Calculated properties

Task: estimate the MACE-MPA-0 (machine-learned potential) result for In2PSb (P-4m2, no. 115) (remark: without LO-TO splitting).
Answer: highest-frequency Γ mode without LO–TO splitting 272 cm^-1

Task: estimate the PBE result for the tin hafnium nitride SnHf5N8 (R-3m, no. 166) (-1% isotropic strain within the (0001) plane).
Answer: cell parameter a 6.390 Å, length of lattice vector c 15.72 Å, ρ 10.06 g/cc, average nearest-neighbor distance ⟨dNN⟩ 2.109 Å, minimum distance from Hf to its nearest neighbors 2.069 Å and maximum distance from Hf to its first-shell neighbors 2.193 Å